DFT (PBEsol) gives the (11-20) face of chromium niobium carbide (CrNbC2) in P-6m2, hexagonal (8.7 Å thick film) (remark: doubtful: it includes the strain energy of another functional's geometry) a surface energy σ of 2.91 J/m^2.

DFT (PBEsol) gives the (100) face of Mg3H2Cl4 in I4/mmm, tetragonal (10.9 Å thick film) a surface energy σ of 0.19 J/m^2.

DFT (PBE) predicts that the (010) face of vanadium niobium sulfide (VNbS4) in Cmmm, orthorhombic (4.1 Å thick film) (remark: doubtful: it includes the strain energy of another functional's geometry) has a surface energy σ of 0.58 J/m^2.

PET-OMAD-S (machine-learned potential) gives the (111) face of vacancy-ordered double perovskite rubidium hexachlorostannate (11.7 Å thick film) a surface energy σ of 0.05 J/m^2.

DFT-LDA predicts that the (11-20) face of Ga2NP in R3m, rhombohedral (5.3 Å thick film) (remark: doubtful: it includes the strain energy of another functional's geometry) has a surface energy σ of 0.93 J/m^2.

DFT (PBEsol) gives the (110) face of Nb2CrFe intermetallic in P4/mmm, tetragonal (4.3 Å thick film) a surface energy σ of 2.58 J/m^2.

MEAM (force field) predicts that the (110) face of bcc lithium metal (7.3 Å thick film) has a surface energy σ of 0.38 J/m^2.

revTPSS predicts that the (110) face of thortveitite-type magnesium pyroarsenate (15.3 Å thick film) (remark: doubtful: it includes the strain energy of another functional's geometry) has a surface energy σ of 0.50 J/m^2.